Within r2SCAN, an O atom (bonded to 2 Ga and 2 Zn; to 1 Ga and 2 Zn without the defect; 3.21 Å from the defect) at interstitial H (charge -1; as a hydroxyl; nearest metals Zn at 2.2 Å, Zn at 2.4 Å, Ga at 2.4 Å, Zn at 2.7 Å and Zn at 2.8 Å) in amorphous InGaZnO_x (In/Ga/Zn molar ratio 1/3/6) (remark: not checked against measurements; a learned potential made the glass; metals trap two of the electrons, and in HSE06 such forms are almost never as stable as charge +1; includes a lasting rearrangement of the glass; without the cell's charged background, about 0.2 eV higher per unit of positive charge; with the core hole its sign may differ) is found to have an initial-state O 1s core-level binding energy shift relative to the O average in the defect-free film of 0.52 eV and a defect-induced initial-state shift in the O 1s binding energy of the same atom of 0.64 eV.